Computed values

Task: estimate the transition-state theory on r2SCAN+rVV10 result for the etch step (*O)2SiCl2 + HF(g) → (*O)SiCl2F + *OH (HF breaking the Si-O back bond; once the site has reacted with 1 HCl) on SiO2(101) (α-cristobalite, 4.9 Cl/nm²) (1.63 nm² supercell) (remark: this method missed its lab check on barriers).
Answer: log10 of the rate of crossing the barrier in s⁻¹ (from the gas at 1 Torr, per free site, 25 °C) -15.9, log10 of the rate of crossing the barrier in s⁻¹ (from the gas at 1 Torr, per free site, 250 °C) -8.2, log10 of the rate of crossing the barrier in s⁻¹ (from the gas at 1 Torr, per free site, 600 °C) -4.0, log10 of the rate constant of crossing the barrier in s⁻¹ (from the adsorbed state, 25 °C) -10.6 and log10 of the rate constant of crossing the barrier in s⁻¹ (from the adsorbed state, 250 °C) -1.3